Computed values

Q: What does DFT (PBE) give for Zr3WMo2N6 (P3m1)?
A: The mean atomic volume is 11 Å³ per atom.

Task: estimate the DFT (PBEsol) result for Pb3ZnS2Se2 (P3m1).
Answer: CBM effective mass 0.48 mₑ

Q: What does PET-OMat-S (machine-learned potential) give for Ni3Cu2Al5 (P4/mmm) (+1.5% uniaxial strain along [110])?
A: The mean atomic volume is 13 Å³ per atom.

Task: estimate the DFT (PBEsol) result for TiTaNb2Co8 (R3m) (under biaxial strain of +3% in the (0001) plane, other dimensions fixed).
Answer: N(E) within ~0.4 eV of E_F 1.561 states/eV per atom, elastic strain energy 37.15 meV atom⁻¹ and mean in-plane stress (negative in compression) 15.59 GPa

Q: What does DFT (PBEsol) give for HfTi3Se8 (Cmmm)?
A: The formation energy is -0.8 eV/atom.

Q: What does GFN1-xTB (tight binding) give for GeSi11 (C2) (+0.75% [100]/[010] shear strain)?
A: The CBM effective mass is 0.37 mₑ.

Q: What does AM05 give for Ge4SSeTe2 (Pm) (ε_biax = -1.5% in the (010) plane)?
A: The mean atomic volume is 24 Å³ per atom.

Task: estimate the PBE+D3(BJ)-ATM result for ScInN2 (P4/mmm) ([001] axis strained uniaxially by +1%) (remark: without LO-TO splitting).
Answer: top zone-centre optical mode 491 cm-1